{"formula": "Rb4PdBr2", "sg": "P4/mmm", "xc": "r²SCAN+rVV10", "largest atom-resolved magnetic moment [μ_B]": 0.01, "spontaneous magnetization [T]": 0.02, "absolute spin polarisation at the Fermi level [%]": 43}
{"formula": "UFeRuSi2", "sg": "P4/nmm, #129", "xc": "DFT (r2SCAN)", "largest atom-resolved magnetic moment [μ_B]": 2.19, "spontaneous magnetization [T]": 0.00, "absolute spin polarisation at the Fermi level [%]": 0.0, "FM stabilisation energy against the most favourable competing order [meV per magnetic atom]": -13.2}
{"formula": "Al2V2O(BO3)3", "sg": "P321", "xc": "DFT (PBE)", "largest atom-resolved magnetic moment [μ_B]": 1.89, "spontaneous magnetization [T]": 0.31, "absolute spin polarisation at the Fermi level [%]": 100, "FM stabilisation energy against the most favourable competing order [meV per magnetic atom]": 0.0}
{"formula": "TiBr2F", "sg": "Immm, #71", "xc": "r²SCAN+U+rVV10", "largest atom-resolved magnetic moment [μ_B]": 0.67, "spontaneous magnetization [T]": 0.00, "FM stabilisation energy against the most favourable competing order [meV per magnetic atom]": -6}
{"formula": "CsCr2F6", "sg": "C2/m", "xc": "r²SCAN+U", "remark": "the magnetic order is undecided", "largest atom-resolved magnetic moment [μ_B]": 3.11, "spontaneous magnetization [T]": 0.32, "FM stabilisation energy against the most favourable competing order [meV per magnetic atom]": -1}
{"formula": "CsNaRu2O6", "sg": "P-31m, #162", "xc": "r²SCAN+rVV10", "largest atom-resolved magnetic moment [μ_B]": 1.37, "spontaneous magnetization [T]": 0.00}
{"formula": "NaV2F6", "sg": "P4/nbm, #125", "xc": "r²SCAN+U", "largest atom-resolved magnetic moment [μ_B]": 1.87, "FM stabilisation energy against the most favourable competing order [meV per magnetic atom]": 3}
{"formula": "Cs2FeVF6", "sg": "Fm-3m, #225", "xc": "r²SCAN+U", "remark": "the magnetic order is undecided", "largest atom-resolved magnetic moment [μ_B]": 3.53, "spontaneous magnetization [T]": 0.52, "FM stabilisation energy against the most favourable competing order [meV per magnetic atom]": 0.0}